crystal, system, functional, remark, result
"hydroxylated monoclinic HfO2(-111), with 2.3 terminal OH and 2.3 bridging OH per nm²", "band of the W-F stretch of F bonded to Hf and W (mixed with the Hf-F stretch of F bonded to Hf and W; skeletal bend at W bonded to five F and two O; one mode per cell) at the reacting site after the step O-H* + WF6 → O-WF5* + HF, 1.3 nm² cell", DFT-PBEsol, "such values missed their lab check in r2SCAN+rVV10; other bonds also changed, which the equation doesn't show; the product may have lower forms", harmonic wavenumber 391 1/cm
amorphous indium gallium oxide with an atomic In:Ga ratio of 1:1, "Ga atom (bonded to 4 O; to 5 O without the defect; 2.40 Å from the defect) at an O vacancy (charge 0; the missing O was bonded to 3 In and 1 Ga; nearest metals In at 1.7 Å, In at 2.0 Å, In at 2.4 Å, Ga at 2.4 Å and Ga at 3.4 Å)", DFT (r2SCAN), not checked against measurements; a learned potential made the glass; with the core hole its sign may differ, "Ga 1s binding energy shift without final-state effects, relative to the Ga average in the defect-free film 0.34 eV; Ga 1s binding energy shift in the initial-state approximation, relative to the same atom without the defect 0.43 eV"
reaction SiN(C(CH3)(NCH(CH3)2))(CH(CH3)2)* → iPr-amd* + Si* on Co/Si-terminated CoSi2(110), "iPr-amd: N,N'-diisopropylacetamidinate", optB88-vdW//rev-vdW-DF2, not checked against measurements, reaction energy for separately adsorbed reactants and products 0.23 eV
oxygen vacancy near the GeO₂/Ge(111) interface, "2-coordinated site (all Ge) in amorphous GeO₂, 0.6 Å away from interface 1", hybrid DFT (HSE06), one site in one model; shallow levels aren't counted, stable charge state throughout the Ge band gap 0.00 e